First-principles data

[optB88-vdW//r2SCAN+rVV10] bare Cu(111), reaction Mn(EtCp)2 → Mn(EtCp)* + EtCp* (Mn(EtCp)2 = bis(ethylcyclopentadienyl)manganese), 0.88 nm² cell (remark: r2SCAN+rVV10 missed its lab check on barriers; crowded by its periodic images; the gas's spin state is unsure): transition-state energy (relative to the separated reactants) = -1.46 eV
[optB88-vdW//r2SCAN+rVV10] bare Ru(0001) surface, reaction AlEt3 → AlEt2* + Et* (AlEt3 = triethylaluminium) at a full inhibitor layer of butanethiol (bound by BuSH → C4H9S* + ½ H2; 5.7 per nm²), surface cell area 1.57 nm² (remark: not checked against measurements; from a constrained structure, not a true saddle; the inhibitors move aside, over an unknown barrier): transition-state energy (relative to the separated reactants) = 3.23 eV, activation barrier (from the adsorbed state) = 3.94 eV
[optB88-vdW//r2SCAN+rVV10] pristine TiN(100), reaction [C2F3O2]* + Mo(CO)6 → [C2F3O2]Mo(CO)5* + CO at a full inhibitor layer of CF3COOH (bound by CF3COOH → C2O2F3* + ½ H2; 5.6 per nm²), less one molecule per cell,, surface cell area 1.78 nm² (remark: not checked against measurements; from a constrained structure, not a true saddle): transition-state energy (relative to the separated reactants) = 4.18 eV, activation barrier (from the adsorbed state) = 5.06 eV
[rev-vdW-DF2//r2SCAN+rVV10] bare W(110) surface, reaction Hf(NMe2)4 → C8H23HfN4* + H* (by C-H scission; Hf(NMe2)4 = tetrakis(dimethylamido)hafnium) at a full inhibitor layer of 1-hexene (bound by BuCHCH2 → C6H11* + ½ H2; 3.4 per nm²), surface cell area 1.48 nm² (remark: not checked against measurements; the inhibitors move aside, over an unknown barrier): transition-state energy (relative to the separated reactants) = 0.91 eV, activation barrier (from the adsorbed state) = 1.69 eV, shift of the transition-state energy by the inhibitor (inhibited less uninhibited surface, each at its best site) = 3.95 eV, reaction energy (from the separated reactants to the adsorbed products) = 0.11 eV
[ωB97M-V//r2SCAN+rVV10] amorphous SiO2 with 4.1 OH per nm², reaction [C2H3O2]* + Mo(MeCp)(CO)2(NO) → [C2H3O2]Mo(MeCp)(CO)(NO)* + CO (Mo(MeCp)(CO)2(NO) = dicarbonyl(methylcyclopentadienyl)(nitrosyl)molybdenum) at a full inhibitor layer of acetic acid (bound by AcOH + OH* → C2H3O2* + H2O; 3.4 per nm²), less one molecule per cell,, 1.45 nm² cell (remark: not checked against measurements; from a constrained structure, not a true saddle; one patch of a glass that a learned potential made; the slab has a lower form): transition-state energy (relative to the separated reactants) = 0.57 eV, activation barrier (from the adsorbed state) = 1.43 eV
[ωB97M-V//r2SCAN+rVV10] amorphous HfO2 with 6.7 OH per nm², reaction O-H* + HfCp(OMe)3 → O-Hf(C5H5)(OMe)2* + MeOH (HfCp(OMe)3 = (cyclopentadienyl)trimethoxohafnium) at a full inhibitor layer of acetic acid (bound by AcOH + OH* → C2H3O2* + H2O; 6.7 per nm²), less one molecule per cell,, 1.19 nm² cell (remark: not checked against measurements; a spectator ligand has slipped on or left its metal; an unconfirmed saddle; one patch of a glass that a learned potential made; other bonds change too): transition-state energy (relative to the separated reactants) = -0.49 eV, activation barrier (from the adsorbed state) = 0.58 eV, shift of the transition-state energy by the inhibitor (inhibited less uninhibited surface, each at its best site) = 1.57 eV